Computed values

BaAl2NbO6 (I-42m, tetragonal) by MACE-MPA-0 (machine-learned potential) → lowest optical phonon at the zone centre (negative if imaginary) -285.3 cm⁻¹
LaCu3P2 (P-3m1, trigonal) by PET-OMat-S (machine-learned potential) → lowest optical phonon at the zone centre (negative if imaginary) 86.78 cm⁻¹
NbGe7C8 (P3m1, trigonal) by PET-OMat-S (machine-learned potential) → lowest optical phonon at the zone centre (negative if imaginary) 52.90 cm⁻¹
Co5Al (P4/mmm, tetragonal) by EAM (force field) (remark: doubtful: it relaxed to a cell whose proportions differ from the given one's by over 8%) → lowest optical phonon at the zone centre (negative if imaginary) 89.17 cm⁻¹
Co6PtGe4 (P3m1, trigonal) by SevenNet-0 (machine-learned potential) → lowest optical phonon at the zone centre (negative if imaginary) 35.19 cm⁻¹
CaCo2O3 (Cmmm) by MACE-MPA-0 (machine-learned potential) → lowest optical phonon at the zone centre (negative if imaginary) -70.63 cm⁻¹
CrTi3C2N2 (P3m1, trigonal) by DFT (PBEsol) → lowest optical phonon at the zone centre (negative if imaginary) 109.2 cm⁻¹
WRu6Al5 (Cmmm, orthorhombic) by PET-OMat-S (machine-learned potential) → lowest optical phonon at the zone centre (negative if imaginary) 105.8 cm⁻¹
C9H7As3 (P-1, triclinic), under 1 GPa by rVV10 → lowest optical phonon at the zone centre (negative if imaginary) 29.60 cm⁻¹
ordered Sc3Zr0.5Ti0.5O (Cm, monoclinic) by DFT (PBEsol) → lowest optical phonon at the zone centre (negative if imaginary) 106.1 cm⁻¹
Ta2Co3NiSi4 (C222, orthorhombic) by DFT (PBEsol) → lowest optical phonon at the zone centre (negative if imaginary) 96.58 cm⁻¹
KIn2TiCl6 (R3) by PET-OMat-S (machine-learned potential) → lowest optical phonon at the zone centre (negative if imaginary) 33.99 cm⁻¹